Relaxed structures from a DFT study of these cases:
- the reaction Al* + CH3OH(g) → Al(OCH3)* + H* (on O) at a top Al atom (originally bonded to 3 O) on bare amorphous Al2O3
- a top Al atom (originally bonded to 3 O) carrying 1 OCH3 (the surface has 1 H on its O atoms) on bare amorphous Al2O3

They can include metastable forms and reference structures, such as a clean host or a free molecule. Learned potentials proposed many of the starting structures, and made any amorphous part.

A slab (Al36CH10O58), relaxed in r2SCAN+rVV10 with the first 52 atoms held:
105
Lattice="10.3634 0 0 -0.0736 10.699 0 0 0 30" pbc="T T F"
H 0.559 4.656 6
H 9.607 0.713 6.199
H 5.632 10.403 6.731
O 0.467 5.129 6.829
O 9.748 10.666 6.761
H 9.216 6.821 7.071
O 5.081 10.394 7.52
H 5.85 3.325 7.611
H 1.074 0.032 7.696
O 8.667 6.339 7.703
O 9.895 2.857 7.856
O 7.309 9.059 7.923
O 7.394 1.112 8.008
O 5.21 2.731 8.013
O 2.407 3.369 8.13
Al 9.449 4.684 8.081
Al 1.776 5.05 8.104
O 2.843 6.349 8.106
Al 8.641 10.293 8.097
O 1.708 0.529 8.281
Al 1.059 2.227 8.485
Al 5.694 1.061 8.626
O 7.882 4.029 8.639
O 9.609 8.793 8.656
Al 8.473 2.212 8.85
Al 5.698 9.097 8.78
Al 8.071 7.672 8.858
O 3.776 9.044 9.201
Al 3.864 3.176 9.336
O 0.419 4.942 9.326
O 9.387 0.712 9.424
Al 3.141 7.388 9.432
O 4.031 1.361 9.509
O 6.329 7.542 9.528
Al 2.936 10.63 9.5
O 5.972 10.427 9.972
Al 6.879 4.149 10.114
O 0.801 2.328 10.245
O 5.134 4.168 10.174
Al 10.305 8.272 10.16
O 1.593 7.613 10.329
O 9.011 7.104 10.36
O 7.605 2.534 10.503
O 2.728 4.054 10.619
Al 0.226 0.58 10.739
O 4.096 6.629 10.674
Al 0.954 4.024 10.781
O 1.936 10.629 10.955
O 7.274 5.504 11.122
Al 5.875 6.843 11.183
O 9.971 9.604 11.252
Al 4.009 4.947 11.604
Al 8.887 5.955 11.712
Al 5.919 10.155 11.705
Al 8.129 1.803 12.004
O 10.114 4.639 11.953
O 9.814 1.37 12.134
Al 1.932 7.261 12.085
O 6.31 8.413 12.145
O 7.265 0.373 12.578
O 2.479 5.669 12.612
O 5.228 5.947 12.634
O 4.427 10.597 12.569
O 4.573 3.469 12.685
Al 2.547 10.417 12.669
O 0.221 7.496 12.806
O 2.742 8.56 12.903
Al 10.039 9.201 12.934
O 2.308 1.507 13.283
O 7.635 2.854 13.351
O 8.651 5.95 13.496
O 0.896 10.275 13.477
Al 0.485 1.296 13.648
Al 3.473 2.65 13.84
Al 5.948 3.229 13.803
Al 9.893 4.534 13.847
Al 6.902 8.409 13.829
O 8.553 9.077 13.893
O 0.053 2.927 14.18
Al 4.844 0.052 14.354
Al 7.859 0.067 14.394
Al 2.4 5.408 14.396
Al 5.107 6.063 14.353
O 4.978 1.825 14.534
O 9.388 0.845 14.681
O 0.7 5.545 14.67
Al 10.296 7.111 14.699
Al 2.714 8.412 14.736
O 6.269 9.859 14.664
O 6.487 7.067 14.824
Al 8.741 2.527 14.933
O 3.058 3.935 14.874
O 6.098 4.649 14.862
O 3.544 6.734 14.899
Al 7.679 5.652 15.017
O 3.47 9.921 15.059
O 8.691 4.233 15.35
O 1.126 8.137 15.334
O 7.404 1.482 15.667
O 8.893 6.878 15.826
H 6.511 1.73 15.927
H 7.734 8.238 16.881
C 8.69 7.714 16.969
H 9.504 8.436 17.035
H 8.684 7.103 17.873

A slab (Al36CH10O58), relaxed in r2SCAN+rVV10 with the first 52 atoms held:
105
Lattice="10.3634 0 0 -0.0736 10.699 0 0 0 30" pbc="T T F"
H 0.559 4.656 6
H 9.607 0.713 6.199
H 5.632 10.403 6.731
O 0.467 5.129 6.829
O 9.748 10.666 6.761
H 9.216 6.821 7.071
O 5.081 10.394 7.52
H 5.85 3.325 7.611
H 1.074 0.032 7.696
O 8.667 6.339 7.703
O 9.895 2.857 7.856
O 7.309 9.059 7.923
O 7.394 1.112 8.008
O 5.21 2.731 8.013
O 2.407 3.369 8.13
Al 9.449 4.684 8.081
Al 1.776 5.05 8.104
O 2.843 6.349 8.106
Al 8.641 10.293 8.097
O 1.708 0.529 8.281
Al 1.059 2.227 8.485
Al 5.694 1.061 8.626
O 7.882 4.029 8.639
O 9.609 8.793 8.656
Al 8.473 2.212 8.85
Al 5.698 9.097 8.78
Al 8.071 7.672 8.858
O 3.776 9.044 9.201
Al 3.864 3.176 9.336
O 0.419 4.942 9.326
O 9.387 0.712 9.424
Al 3.141 7.388 9.432
O 4.031 1.361 9.509
O 6.329 7.542 9.528
Al 2.936 10.63 9.5
O 5.972 10.427 9.972
Al 6.879 4.149 10.114
O 0.801 2.328 10.245
O 5.134 4.168 10.174
Al 10.305 8.272 10.16
O 1.593 7.613 10.329
O 9.011 7.104 10.36
O 7.605 2.534 10.503
O 2.728 4.054 10.619
Al 0.226 0.58 10.739
O 4.096 6.629 10.674
Al 0.954 4.024 10.781
O 1.936 10.629 10.955
O 7.274 5.504 11.122
Al 5.875 6.843 11.183
O 9.971 9.604 11.252
Al 4.009 4.947 11.604
Al 8.882 5.956 11.713
Al 5.902 10.157 11.727
Al 8.129 1.867 12.012
O 10.115 4.646 11.965
O 9.799 1.337 12.144
Al 1.924 7.219 12.052
O 6.364 8.436 12.171
O 7.216 0.443 12.607
O 2.463 5.638 12.594
O 5.208 5.979 12.625
O 4.388 10.503 12.628
O 0.237 7.482 12.702
Al 2.508 10.412 12.661
O 4.621 3.486 12.819
O 2.694 8.527 12.911
Al 10.026 9.181 12.897
O 2.236 1.471 13.24
O 7.709 3.033 13.243
O 8.652 6.002 13.524
O 0.853 10.236 13.561
Al 0.421 1.283 13.669
Al 3.423 2.626 13.808
Al 9.885 4.546 13.865
Al 6.969 8.409 13.873
O 8.729 8.683 13.966
Al 6.018 3.008 14.134
O 0.029 2.92 14.202
Al 5.098 5.998 14.336
Al 2.31 5.338 14.362
Al 4.688 10.659 14.442
Al 7.578 0.419 14.453
Al 9.94 7.156 14.506
O 4.738 1.698 14.575
O 0.637 5.698 14.631
O 9.255 0.831 14.714
Al 2.757 8.277 14.682
O 6.3 9.866 14.687
O 6.446 7.053 14.808
Al 8.688 2.6 14.893
O 2.832 3.833 14.863
O 3.481 6.638 14.896
O 6.066 4.63 14.951
Al 7.619 5.629 15.067
O 3.463 9.736 15.184
O 7.085 1.903 15.293
O 1.003 8.17 15.29
O 8.725 4.282 15.366
H 0.77 9.093 15.47
O 8.821 6.818 15.936
H 9.863 5.567 17.23
C 9.352 6.531 17.235
H 10.053 7.315 17.521
H 8.535 6.509 17.96
